Simulation summary

* Pb₃ZnSTe₂Se (Pm, No. 6): PET-OMAD-S (machine-learned potential) bulk modulus K 29 GPa
* SrNbNO₂ (Ima2, No. 46), As at the N position, substitution level 1/6: DFT (r2SCAN) substitutional energy 3.44 eV
* A15 Mo₃Ge (Pm-3n, No. 223), Ni at the Ge position, substitution level 1/8: SevenNet-l3i5 (machine-learned potential) substitutional energy 0.89 eV
* Hf₂IrCo₂, slab cut parallel to the (100) plane, ~10 Å thick, indexed on the ordered crystal's axes, outermost Co replaced by Fe: HSEsol magnetic moment per atom 0.60 Bohr magnetons per atom
* Ag₂VAsO₆ (P-1, No. 2), Hf at the vanadium position, substitution level 1/4: B3LYP calculated maximum bandgap in the neighbourhood of the Fermi energy 1.558 eV, calculated occupied-unoccupied gap 1.218 eV, net magnetic moment of the simulation cell (spin only) 1 μ_B, largest atomic spin magnetic moment 0.335 μ_B
* Zr₄Te₃Se (Pm, No. 6): DFT-PBEsol calculated density 7.529 g cm⁻³, average nearest-neighbour interatomic distance 2.806 Å, unit cell dimension a 6.816 Å, lattice parameter b 3.679 Å, c 7.272 Å, conventional unit-cell parameter β 90.39 deg
* (100) MnFeAl₂ surface (I-4m2, No. 119), film thickness 5.4 Å: HISS density of electronic states g(E) within roughly 0.2 eV on either side of the Fermi level 0.201 states/eV per atom, spin polarisation near the Fermi level -7.15 %, largest atomic spin magnetic moment 4.146 μ_B
* Mg₂RuGa (P6₃/mmc, No. 194), Co at the Ru position, substitution level 1/8: PET-OMat-S (machine-learned potential) substitutional energy 0.24 eV
* Sr₂AgSn₅ (I4mm, No. 107), neutral H interstitial defect, 32 atoms per supercell: hybrid DFT (HSE06) density of electronic states g(E) within roughly 0.4 eV on either side of the Fermi level 0.335 states/eV per atom
* Sr3Zn2Sn2 (Immm), (010) surface, 12.0 Å film: PET-OMat-S (machine-learned potential) specific surface energy 0.58 J/m^2
* calcium titanium oxide (Imma, No. 74), neutral vacancy on the O sublattice (3-fold site), 40 atoms per supercell: DFT-PBEsol (remark: doubtful: the moment doesn't fit the electron count, so bands are partly filled on this k-mesh) calculated maximum bandgap in the neighbourhood of the Fermi energy 2.379 eV, calculated occupied-unoccupied gap 0.000 eV [measured: CaTiO3 (Pnma): band gap 3.4 eV (n-type)]
* ZrSn₂S₅Se (Cm, No. 8): r2SCAN+D3(BJ) unit cell dimension a 13.62 Å, lattice parameter b 3.680 Å, c 8.820 Å
* Cu2FeSiS4 (Pmn21), Ga substituting for Si, 1 in 4: DFT-PBEsol substitutional energy -0.01 eV
* Y₂PdPtAs₂ (Pmc2₁, No. 26): MACE-MPA-0 (machine-learned potential) cell volume per atom 20.3 Å3/atom
* Ni8Ga2Sb (C2/m): DFT (r2SCAN) formation energy -0.18 eV/atom
* Ca₃Ni₆Cu₂Al (C2/m, No. 12), neutral vacancy on the Ca sublattice (16-fold site), 36-atom cell, μi = μi(pure element): PET-MAD-S 1.6 (machine-learned potential) E_f 2.32 eV
* L12 titanium trialuminide, Pb at the Al position, substitution level 1/24: r2SCAN+SOC (remark: doubtful) substitutional energy 2.18 eV
* AgCuGa (P-6m2, No. 187), Ge at the Ga position, substitution level 1/12: hybrid DFT (HSE06) density of electronic states g(E) within roughly 0.4 eV on either side of the Fermi level 0.244 states/eV per atom
* (110) ScCuSnS₃ surface (Cmc2₁, No. 36), film thickness 7.2 Å: hybrid DFT (HSE06) average nearest-neighbour interatomic distance 2.360 Å, height difference between the highest and lowest nuclei in the film 7.257 Å, minimum nearest-neighbour distance 2.204 Å
* Ca₃Pd₄Al₄ (I-42m, No. 121), Zn at the Pd position, substitution level 1/12: DFT (r2SCAN) unit cell dimension a 7.727 Å, c 7.721 Å, average distance from the dopant site to its 4 nearest neighbors 2.555 Å, change in average atomic volume 0.358 %
* ScAuZnAl, slab cut parallel to the (110) plane, ~9 Å thick, outermost Zn replaced by Cd: hybrid DFT (HSE06) calculated energy gap 0.00 eV
* In₈Se₇S (P3m1, No. 156), neutral antisite S on the Se sublattice (site 5 of 7), 48 atoms per supercell: HISS calculated maximum bandgap in the neighbourhood of the Fermi energy 1.497 eV, calculated occupied-unoccupied gap 1.497 eV
* TaCo₂Al (Fm-3m, No. 225): PBEsol+DMFT largest long-lived d-shell local moment in the paramagnetic state 0.495 μ_B, largest instantaneous d-electron local moment 1.457 μ_B, mass enhancement m*/m 1.901
* Mn3Ir2Pt10Ga (P4mm), middle pair: DFT (r2SCAN) density of electronic states g(E) within roughly 0.4 eV on either side of the Fermi level 0.717 states/eV per atom, spin polarisation near the Fermi level 24.45 %, net magnetic moment of the simulation cell (spin only) 12.55 μ_B, largest atomic spin magnetic moment 4.131 μ_B, pair interaction energy (negative = attractive) 0.160 eV